Calculated properties

At the r2SCAN+rVV10 level, Rb₂Ba₃I₈ [C2/m] shows a bulk modulus B of 10 GPa. According to r2SCAN+rVV10, InSbSe2 [R-3m] has a bulk modulus B of 44 GPa. According to r2SCAN+rVV10, Cu3GeO4 [Pmn21] has a bulk modulus B of 112 GPa. According to DFT (r2SCAN), LaAuZnP₂ [Cm] has a bulk modulus B of 81 GPa. At the DFT (r2SCAN) level, Lu₂Zn₁₇ [R3̄m] shows a bulk modulus B of 98 GPa. According to r2SCAN+rVV10, C6H8N4S [P21/c] has a bulk modulus B of 13 GPa. According to DFT (r2SCAN), β-CeZnPO has a bulk modulus B of 97 GPa. According to DFT (r2SCAN), RbCuSe₄ [P2₁2₁2₁] has a bulk modulus B of 17 GPa. At the DFT (r2SCAN) level, PuRuB₂ [Pnma] shows a bulk modulus B of 195 GPa. At the DFT (r2SCAN) level, Sc₃AlO₆ [R3] shows a bulk modulus B of 198 GPa. According to r2SCAN+rVV10, TaTeS [P3m1] has a bulk modulus B of 42 GPa. At the DFT (r2SCAN) level, Cs24Cr7O24(AsO4) [P1] shows a bulk modulus B of 30 GPa. At the DFT (r2SCAN) level, Sr₃Ga₂N₄ [C2/c] shows a bulk modulus B of 98 GPa. At the r2SCAN+rVV10 level, Sr₂Au₃Cd₅ [Cmc2₁] shows a bulk modulus B of 62 GPa. According to DFT (r2SCAN), Pt₃ZnB [P6̄2m] has a bulk modulus B of 189 GPa. According to DFT (r2SCAN), Ru₂AlGe [Fm3̄m] has a bulk modulus B of 234 GPa.